DFT results

Compound	Space group	Case	Method	Remark	Result
reaction 1/2 [RuF5]2(g) + 5/2 CH3CH2OH(g) → Ru(s) + 5/2 CH3CHO(g) + 5 HF(g)	-	-	r2SCAN+rVV10//rev-vdW-DF2	this method missed its lab check, putting depositions too far uphill	electronic energy of reaction -0.39 eV; Gibbs free energy of reaction at 200 °C and 1 bar partial pressure of each gas -3.89 eV; Gibbs free energy of reaction at 300 °C and 1 bar partial pressure of each gas -4.54 eV; Gibbs free energy of reaction at 400 °C and 1 bar partial pressure of each gas -5.19 eV
gas-phase oxidative addition MoCp(CO)(NO) + NH3 → MoH(NH2)Cp(CO)(NO)	-	-	ωB97M-V//ωB97X-D3(BJ) (ωB97X-V for some structures)	this method missed its lab check on activation energies	enthalpic barrier at 298 K from infinitely separated reactants along the singlet reaction path 13.8 kJ/mol
dissociative electron attachment to gas-phase TiCl4 yielding TiCl3⁻ + Cl	-	-	ωB97M-V//ωB97X-D3(BJ)	not checked against measurements; unsure, as CCSD(T) disagrees	0 K thermochemical threshold energy 1.43 eV
TiSi2	Fddd	iron incorporated on the silicon sublattice (Fe_Si), with a the shortest axis and c the longest	PBEsol	-	μ_Fe of the defect atom (local, > 0 if aligned with the cell moment) 2.04 Bohr magnetons
one Mo atom on free-standing pristine monolayer 1H-MoTe2	-	-	RPBE on r2SCAN+rVV10 geometries	not checked against measurements; assumes that the spin changes freely	through-sheet diffusion barrier from the deepest site 3.64 eV
gaseous Mo(OMe)3⁻	-	triplet, anion of: trimethoxomolybdenum	r2SCAN-D4//ωB97X-D3(BJ)	the singlet is spin-contaminated, so the true gap is probably about twice this	singlet energy relative to the triplet (without ZPE) 0.40 eV
a free-standing (010) film of 6 cation layers cut from polar orthorhombic (Pca21) Hf0.5Zr0.5O2	-	polar axis c, Hf and Zr in alternate planes, with 2 NH3 taken up on each face per 27 Å² cell	HSE06 on r2SCAN+rVV10 geometries	not checked against measurements	specific surface energy (mean of both faces, relative to the crystal and free NH3 at 0 K) 0.59 J m-2; relative energy ΔE taking the bulk m-phase (P21/c) and isolated NH3 at 0 K as zero 229.7 meV per cation; energy of the parent bulk crystal relative to the bulk monoclinic (P21/c) phase 66.5 meV per cation; adsorption energy per NH3 relative to the bare film (negative if favorable) -1.026 eV
Ti–Sb pair (neutral atoms, isolated)	-	lowest electronic state found, relative to the separate atoms	scalar-relativistic PBE0	not checked against measurements	interaction energy at a separation of 1.2 Å 74.77 eV; interaction energy at a separation of 1.3 Å 49.40 eV; interaction energy at a separation of 1.4 Å 32.84 eV; interaction energy at a separation of 1.5 Å 21.81 eV; interaction energy at a separation of 1.6 Å 13.96 eV; interaction energy at a separation of 1.8 Å 5.052 eV